{"compound": "splitting of surface-bound RhCl into adsorbed rhodium and chlorine atoms on Rh(111)", "method": "RPBE//rev-vdW-DF2", "activation barrier from the adsorbed reactant [eV]": 0.32}
{"compound": "cyclo[CH(CH2CH3)CH2CH2CH2CH2CH2]* → cyclo[C(CH2CH3)CH2CH2CH2CH2CH2]* + H* on Ru(0001)", "method": "r²SCAN+rVV10//rev-vdW-DF2", "remark": "the same calculation in rev-vdW-DF2 missed its lab check", "activation barrier from the adsorbed reactant [eV]": 0.91, "energy of the transition state relative to the gas-phase reactant [eV]": -0.25}
{"compound": "fragmentation of surface-bound Mo(C6H6)(NH2) into surface-bound Mo(C6H6) and NH2 on the (001) face of beta-Mo2N terminated by molybdenum and nitrogen", "method": "optB88-vdW//rev-vdW-DF2", "remark": "the same calculation in rev-vdW-DF2 missed its lab check", "activation barrier from the adsorbed reactant [eV]": 0.68}
{"compound": "*SiI4 → *SiI3 + *I on CoSi2(111) (Si-terminated)", "method": "RPBE//rev-vdW-DF2", "remark": "the reactant is unbound in this method, so this means little", "activation barrier from the adsorbed reactant [eV]": 0.37}
{"compound": "Al–Cl bond cleavage in Al(acac)Cl* giving Al(acac)* + Cl* on CoAl(110) with Al/Co termination", "system": "acac: acetylacetonate", "method": "RPBE//rev-vdW-DF2", "remark": "the program warned about an electronic state; the top lies below the separated reactants or products", "activation barrier from the adsorbed reactant [eV]": -0.51}
{"compound": "the reaction MoCl4* → MoCl3* + Cl* on Mo(110) precovered with 10.7 O per nm²", "system": "1.12 nm² cell", "method": "optB88-vdW//rev-vdW-DF2", "remark": "the same calculation in rev-vdW-DF2 missed its lab check on clean surfaces' barriers; it may split as it lands; a ligand has nearly left the adsorbed molecule; the layer has a lower arrangement that the search missed", "activation barrier from the adsorbed reactant [eV]": 0.04}
{"compound": "reaction cyclo[CH2CH2CH2CH2CH2]* → cyclo[CH2CH2CH2CH2CH]* + H* on Al-terminated γ-TiAl(110)", "method": "optB88-vdW//rev-vdW-DF2", "remark": "the same calculation in rev-vdW-DF2 missed its lab check", "activation barrier from the adsorbed reactant [eV]": 1.48, "energy of the transition state relative to the gas-phase reactant [eV]": 1.04}
{"compound": "removal of the P(CH3)3 ligand from adsorbed Cu(P(CH3)3) on Cu(111) to form Cu* + P(CH3)3*", "method": "optB88-vdW//rev-vdW-DF2", "remark": "the same calculation in rev-vdW-DF2 missed its lab check", "activation barrier from the adsorbed reactant [eV]": 0.71}
{"compound": "the reaction CH3CH* → CH3C* + H* on Sc/Si-terminated ScSi(010) (axes c < a < b)", "method": "RPBE//rev-vdW-DF2", "activation barrier from the adsorbed reactant [eV]": 0.99}
{"compound": "NO* → N* + O* on Al-terminated RuAl(100)", "method": "optB88-vdW//rev-vdW-DF2", "remark": "the same calculation in rev-vdW-DF2 missed its lab check", "activation barrier from the adsorbed reactant [eV]": 0.00}
{"compound": "CHCHCCO* fragmentation step giving CHCHC* + CO* on an Ir(111) slab", "method": "RPBE//rev-vdW-DF2", "activation barrier from the adsorbed reactant [eV]": 0.29}
{"compound": "surface decomposition of SiBrCl* to SiCl* + Br* on the Si termination of TiSi2(111) in the C54 phase", "method": "optB88-vdW//rev-vdW-DF2", "remark": "the same calculation in rev-vdW-DF2 missed its lab check; the saddle has no imaginary mode on a rigid slab; the saddle is mainly another motion than the bond's breaking", "activation barrier from the adsorbed reactant [eV]": 0.50}
{"compound": "scission of surface-bound Ti(NH)I2 into surface-bound TiI2 and NH on the N/Ti termination of TiN(100)", "method": "rev-vdW-DF2", "remark": "this method missed its lab check; the saddle has no imaginary mode on a rigid slab", "activation barrier from the adsorbed reactant [eV]": 2.61}